Calculated properties

## La7Pt5In6Ge3 (No. 174)
r2SCAN results
electrons per atom (filled shells, La 5d): 2.1
band centre from the Fermi level (filled shells, La 5d): -2.42 eV
electrons per atom (filled shells, La 4f): 0.2
band centre from the Fermi level (filled shells, La 4f): -1.77 eV
electrons per atom (filled shells, Pt 5d): 8.9
band centre from the Fermi level (filled shells, Pt 5d): -3.47 eV

## Y2NiIr (Fm-3m)
r2SCAN results
colour CIELAB (L*): 70
colour CIELAB (a*): 7
colour CIELAB (b*): 5
colour CIELAB (C*): 8